Mg4ZnS3Se2 (space group Cm) / PET-OMAD-S (machine-learned potential) / ΔHf -1.21 eV/atom
Y2Cu3Al2 (space group C2/m) / GAM / ΔHf -0.17 eV/atom
pyrochlore Sc2Si2O7 (space group Fd-3m) / WC / ΔHf -3.20 eV/atom
Ba3Sr4 (space group I4/mmm) / vdW-DF3-opt1 (remark: doubtful: it includes the strain energy of another functional's geometry) / ΔHf 0.03 eV/atom
BaAg2Al2 (space group P4/nmm) / DFT-HSE06 (remark: doubtful: it includes the strain energy of another functional's geometry) / ΔHf -0.19 eV/atom
Se3S5 (space group P1) / HSE06+D3(BJ) (remark: doubtful: it includes the strain energy of another functional's geometry) / ΔHf 0.00 eV/atom
Sc4GaAlN2 (space group P-6m2) / PET-OMAD-S (machine-learned potential) / ΔHf -1.29 eV/atom
CrInSe3 (space group Cmc21) / vdW-DF-cx (remark: doubtful: it includes the strain energy of another functional's geometry) / ΔHf -0.47 eV/atom
Mn3FeSe4F4 (space group P3m1) / r²SCAN+rVV10 (remark: doubtful: it includes the strain energy of another functional's geometry) / ΔHf -1.46 eV/atom
BaMgAg (space group I4/mmm) / DFT-PBEsol / ΔHf -0.19 eV/atom
Ge6TeSe2S3 (space group P1) / rev-vdW-DF2 / ΔHf -0.33 eV/atom
Rb2SrSnTe4 (space group I-42m) / DFT-HSE06 / ΔHf -1.06 eV/atom
ordered NiGe0.25Si0.75 (space group Cmc21) / DFT (LDA) (remark: doubtful: it includes the strain energy of another functional's geometry) / ΔHf -0.53 eV/atom
BPSe4 (space group I-4) / TM / ΔHf -0.10 eV/atom
Cs2GeBr6 (space group Fm-3m) / DFT-r2SCAN / ΔHf -1.42 eV/atom
Ag6SiSO8 (space group I41/amd) / MACE-MPA-0+D3(BJ) (machine-learned potential) / ΔHf -1.09 eV/atom
CsNa2Li3Bi2 (space group P3m1) / PBEsol+SOC (remark: doubtful: it includes the strain energy of another functional's geometry) / ΔHf -0.39 eV/atom
HfZr4C5 (space group I4/mmm) / PET-OMat-S (machine-learned potential) / ΔHf -0.93 eV/atom
YRh2Zn2 (space group P4/mbm) / MACE-MPA-0 (machine-learned potential) / ΔHf -0.51 eV/atom
TaMoReSe6 (space group Cm) / PET-OMAD-S+D3(BJ) (machine-learned potential) / ΔHf -0.62 eV/atom
Ir4Rh (space group I4/m) / PET-OMAD-S (machine-learned potential) / ΔHf -0.01 eV/atom
Ru5Sn7 (space group I4mm) / DFT-HSE06 / ΔHf -0.17 eV/atom
Hf4NiPd7Sn4 (space group P-43m) / r²SCAN+rVV10 / ΔHf -0.70 eV/atom
Ag2CuAl2 (space group Imm2) / PET-OMat-S (machine-learned potential) (remark: doubtful: it relaxed to a cell whose proportions differ from the given one's by over 8%) / ΔHf -0.07 eV/atom
Fe2Ir2O7 (space group Fd-3m) / DFT-r2SCAN (remark: not the ground state) / ΔHf -1.06 eV/atom
Rh3Cu4Ni (space group Cmmm) / DFT-PBEsol / ΔHf 0.14 eV/atom
Sr4LiAg3Te4F4 (space group I-42m) / vdW-DF-cx (remark: doubtful: it includes the strain energy of another functional's geometry) / ΔHf -2.16 eV/atom
ZrNbSe3Te (space group Pm) / BEEF-vdW / ΔHf -0.92 eV/atom
La2Pt8Cu2AlGa3 (space group Pm) / DFT-r2SCAN / ΔHf -0.84 eV/atom
Ir2AuSi2 (space group I4/mmm) / DFT-HSE06 (remark: doubtful: it includes the strain energy of another functional's geometry) / ΔHf -0.59 eV/atom
Ca3AuIn3SiGe (space group P-6) / DFT-r2SCAN / ΔHf -0.64 eV/atom
ordered AlAs0.2Sb0.8 (space group Imm2) / DFT-r2SCAN / ΔHf -0.33 eV/atom